When SrTa2O6 (space group C2/m, #12) is calculated with r2SCAN meta-GGA, the heat of formation is -3.24 eV/atom.

When In6GaN7 (space group I-4m2, #119) is calculated with r2SCAN+D3(BJ), the heat of formation is -0.18 eV/atom.

When Pd4Mg3Al (space group Im-3m, #229) is calculated with r2SCAN meta-GGA, the heat of formation is -0.79 eV/atom.

When Li2Cd2Ag (space group P4/m, #83) is calculated with DFT-LDA (remark: doubtful: it includes the strain energy of another functional's geometry), the heat of formation is -0.24 eV/atom.

We ran r2SCAN meta-GGA on Tl3AgH4 (space group Imm2, #44) and found that its heat of formation is 0.28 eV/atom.

We ran PET-OMat-S (machine-learned potential) on V3W3Cr2 (space group Immm, #71) and found that its heat of formation is -0.05 eV/atom.

We ran r2SCAN+D3(BJ) on ordered Al0.125In0.875Se (space group Cm, #8) and found that its heat of formation is -0.68 eV/atom.

We ran MACE-MPA-0 (machine-learned potential) on Nb4Ru (space group C2/m) and found that its heat of formation is -0.12 eV/atom.